Computed values

r2SCAN+U with independent particles and HSE06's gap gives AgFe2Mo3O12 [P-1] (gap: HSE06, wavelength: 589, thickness: 30) an α at λ = 589 nm of 0.53 per μm, a theoretical maximum solar cell efficiency for a film 30 nm thick of 3.2 % and an independent-particle electronic dielectric constant of 4.90.

r2SCAN+rVV10 predicts that Cd₄BeIn₂Te₈ [I4̄m2] has a bulk modulus K of 37 GPa.